Calculated properties

We ran DD-PBE0 on HSE06 geometries on substitutional Mo on the Sn site (Mo_{Sn}) in cassiterite (tin dioxide) (charge 0, spin 1, about C2h symmetry, nucleus: Sn with 6 O at 2.06 to 2.08 Å, 3.2 Å from the atom with the most spin, mean of 2 alike) (remark: the isotropic part lacks core polarization) and found that its Fermi contact term of the ¹¹⁹Sn hyperfine interaction is -381 MHz and its ¹¹⁹Sn dipolar hyperfine coupling T (A∥ = a_iso + 2T) is -4.94 MHz.